DFT results

When an H atom (neighbours Zn at 1.97 Å (which has 5 O), In at 1.98 Å (5 O), Zn at 2.03 Å (4 O); nearest O at 2.47 and 2.54 Å) at interstitial H (charge -1; as H on metal; nearest metals Zn at 2.0 Å, In at 2.0 Å, Zn at 2.0 Å, Zn at 2.3 Å and Zn at 3.1 Å) in a-In-Zn-O (cation ratio In:Zn = 2:1) is calculated with LAK on r2SCAN geometries (remark: such values missed their lab check, which had only other elements; a learned potential made the glass; it may ionize in a larger cell; usually not the lowest form at this charge), the C_Q(²H) is -0.030 MHz and the η_Q is 0.56.